Simulation summary

Q: What does r2SCAN+rVV10 give for a loss peak (mostly the O-H stretch of OH bonded to Y) in the infrared difference spectrum (after less before, reacting groups only, field normal to the surface, 20 cm-1 line width) of the step Y-O-H* + HfCl4 → Y-O-HfCl3* + HCl (earlier: YCp3 binds at O-H and loses Cp as CpH, then H2O replaces the grafted group's Cp with OH, releasing CpH (twice)) on alpha-cristobalite SiO2 (101) surface carrying 4.9 × 10¹⁴ single silanols/cm² (simulation cell of 1.6 nm²) (remark: not checked against measurements; one OH had gained or lost an atom beforehand, which the equation doesn't show; noisy force constants; the product may have lower forms)?
A: The infrared intensity lost (per cell, as that of one line of the same height) is 72 km/mol.

Q: What does r2SCAN+rVV10 give for a loss peak (mostly the O-H stretch of weakly hydrogen-bonded OH bonded to two Hf) in the infrared difference spectrum (after less before, reacting groups only, field normal to the surface, 20 cm-1 line width) of the step O-H* + O-MoO2Cl* → (O)2MoO2* + HCl (earlier: MoO2Cl2 binds at O-H and loses Cl as HCl) on hydroxylated monoclinic HfO2(001), with 7.6 bridging OH per nm² (1.1 nm² cell) (remark: not checked against measurements; the product may have lower forms)?
A: The infrared intensity lost (per cell, as that of one line of the same height) is 36 km/mol.